Calculated properties

PBE predicts that SiGe [P63/mmc] (remark: doubtful: it includes the strain energy of another functional's geometry) has an energy per atom referenced to the Cm structure of 314.9 meV/atom.
PBE+D3 gives CuPt-ordered In0.5Ga0.5As (remark: doubtful: it includes the strain energy of another functional's geometry) an energy per atom referenced to the Cm structure of 1.52 meV/atom.
r2SCAN+D4 gives ordered Mg0.5Zn0.5O [R-3m, no. 166] (remark: doubtful: it includes the strain energy of another functional's geometry) an energy per atom referenced to the Cm structure of -18.63 meV/atom.
non-SCC DFTB (tight binding) predicts that 6H-SiC has an energy per atom referenced to the Cm structure of -510.1 meV/atom.
WC gives ordered In0.5Al0.5Sb [R3m, no. 160] an energy per atom referenced to the Cm structure of -94.25 meV/atom.
SevenNet-l3i5 (machine-learned potential) predicts that ordered Mg0.5Cd0.5Te [I-42d, no. 122] has an energy per atom referenced to the Cm structure of -2.29 meV/atom.
rigid-ion Morse (force field) predicts that ilmenite-type ZnSnO3 [R-3] has an energy per atom referenced to the Cm structure of -171.8 meV/atom.
GFN1-xTB (tight binding) predicts that zinc-blende Si0.5Sn0.5 has an energy per atom referenced to the Cm structure of 179.4 meV/atom.